Calculated properties

crystal & symmetry & case & method & remark & result \\
\hline
W2S2SeTe & Cm & sheet, 1 layer & r²SCAN+D3(BJ) & doubtful & ionization potential 5.62 eV \\
Ag$_{2}$SnSe$_{3}$ & Fdd2 & substitutional cadmium impurity at the silver site (CdAg) (site 1 of 3), 1 in 8 & r²SCAN & doubtful: it includes the strain energy of another functional's geometry & substitution energy -0.39 eV \\
Ag2SiS3 & Cmc21 & (100) surface, 17.1 Å film & r²SCAN & - & surface energy 0.16 J/m² \\
TiRuAl$_{5}$ & P4/mmm & - & HSE06 & - & DOS near E$_{F}$ (about ±0.4 eV) 0.322 states/eV per atom \\
V$_{10}$Mo(1 0 0) & C2/m & 5.3 Å film & PBEsol+DMFT & - & largest persistent d-electron local moment in the paramagnet 0.836 Bohr magnetons; maximum instantaneous local moment of a d shell 2.202 Bohr magnetons; ratio of the quasiparticle effective mass to the band mass 1.592 \\
Sc$_{2}$MoMn & P4mm & - & PET-OMat-S (machine-learned potential) & - & formation enthalpy 0.00 eV/atom \\
ordered W$_{0.75}$Mo$_{0.25}$Ge$_{0.5}$Si$_{1.5}$ & C2/m & neutral silicon vacancy defect (VSi) (next to 3 Ge, 2 Si and 5 W), 36-atom cell & HSE06 & - & DOS near E$_{F}$ (about ±0.4 eV) 0.256 states/eV per atom \\
CaAg$_{2}$Ge$_{2}$(1 0 0) & I4/mmm & 8.6 Å film & PBEsol & - & surface energy 1.02 J/m² \\
Ti2NbRu3 & P4/mmm & - & r²SCAN & - & formation enthalpy -0.65 eV/atom \\
TlIn4I5 & Immm & neutral I vacancy (site 1 of 3), 30-atom cell & PBEsol & doubtful: the moment doesn't fit the electron count, so bands are partly filled on this k-mesh & total spin moment per cell 0.667 Bohr magnetons; maximum atom-resolved spin moment 0.043 Bohr magnetons \\
Ti$_{4}$RhAg & - & slab model of the (110) surface, about 8 Å thick & HISS & doubtful: the cells may be in different spin or electronic states, so their differences needn't come from the stated change & DOS near E$_{F}$ (about ±0.2 eV) 0.629 states/eV per atom \\
BaO(10$\bar{1}$0) & P6$_{3}$/mmc & 3.9 Å film & r²SCAN+D3(BJ)-ATM & - & surface energy 0.48 J/m² \\
LiTlCl4 & C2/m & sheet, 2 layers & HISS & - & calculated energy gap 4.03 eV \\
CaYPd6 & P-6m2 & neutral Ca-on-Y antisite, 48-atom cell & HSE06 & - & DOS near E$_{F}$ (about ±0.4 eV) 0.292 states/eV per atom \\
LaAu5Ga2Sn & P4/mmm & neutral Sn vacancy, 36-atom cell, from the pure elements & AM05 & doubtful: it includes the strain energy of another functional's geometry & defect formation enthalpy ΔH$_{f}$ 1.52 eV \\
Mo2CrRuN4 & P-3m1 & (10-10) surface, 9.7 Å film & PBEsol & doubtful & DOS near E$_{F}$ (about ±0.2 eV) 0.697 states/eV per atom; spin polarization ratio near the Fermi energy 4.95 %; maximum atom-resolved spin moment 1.044 Bohr magnetons \\